DFT results

r2SCAN meta-GGA predicts that intermetallic Ba2PtGa7 in P-4m2, tetragonal has a reflectivity (450 nm) of 56 %, a reflectivity (550 nm) of 60 %, a reflectivity (633 nm) of 61 % and a reflectivity (650 nm) of 60 %.
r2SCAN meta-GGA predicts that niobium platinum nitride (Nb3PtN) in Cmcm, orthorhombic has a reflectivity (450 nm) of 55 %, a reflectivity (550 nm) of 60 %, a reflectivity (633 nm) of 60 % and a reflectivity (650 nm) of 60 %.
r2SCAN meta-GGA gives Y4TiIr5 in P4/mmm a reflectivity (450 nm) of 41 %, a reflectivity (550 nm) of 48 %, a reflectivity (633 nm) of 56 % and a reflectivity (650 nm) of 57 %.
r2SCAN meta-GGA gives intermetallic NbCo2Zn in P4/mmm, tetragonal a reflectivity (450 nm) of 51 %, a reflectivity (550 nm) of 53 %, a reflectivity (633 nm) of 53 % and a reflectivity (650 nm) of 53 %.
r2SCAN meta-GGA predicts that intermetallic ScAu8 in I4/mmm, tetragonal has a reflectivity (450 nm) of 50 %, a reflectivity (550 nm) of 41 %, a reflectivity (633 nm) of 67 % and a reflectivity (650 nm) of 69 %.
r2SCAN meta-GGA gives scandium oxide (Sc6O5) in C2/m, monoclinic a reflectivity (450 nm) of 62 %, a reflectivity (550 nm) of 70 %, a reflectivity (633 nm) of 75 % and a reflectivity (650 nm) of 77 %.
r2SCAN meta-GGA predicts that yttrium rhodium germanide (Y3Rh2Ge4) in C2/m, monoclinic has a reflectivity (450 nm) of 46 %, a reflectivity (550 nm) of 48 %, a reflectivity (633 nm) of 48 % and a reflectivity (650 nm) of 47 %.
r2SCAN meta-GGA predicts that intermetallic BaSr5Mg6 in Cmmm, orthorhombic has a reflectivity (450 nm) of 58 %, a reflectivity (550 nm) of 60 %, a reflectivity (633 nm) of 51 % and a reflectivity (650 nm) of 51 %.
r2SCAN meta-GGA gives intermetallic TiNiGa in P-62m, hexagonal a reflectivity (450 nm) of 55 %, a reflectivity (550 nm) of 55 %, a reflectivity (633 nm) of 59 % and a reflectivity (650 nm) of 59 %.
r2SCAN meta-GGA predicts that intermetallic Zr3Ru2IrGa3 in P-62m, hexagonal has a reflectivity (450 nm) of 54 %, a reflectivity (550 nm) of 50 %, a reflectivity (633 nm) of 45 % and a reflectivity (650 nm) of 44 %.
r2SCAN meta-GGA gives zirconium rhodium aluminum silicide (Zr3RhAl3Si2) in P-62m, hexagonal a reflectivity (450 nm) of 50 %, a reflectivity (550 nm) of 49 %, a reflectivity (633 nm) of 57 % and a reflectivity (650 nm) of 57 %.
r2SCAN meta-GGA gives intermetallic Au8Zn5Ga in I-4, tetragonal a reflectivity (450 nm) of 81 %, a reflectivity (550 nm) of 84 %, a reflectivity (633 nm) of 87 % and a reflectivity (650 nm) of 87 %.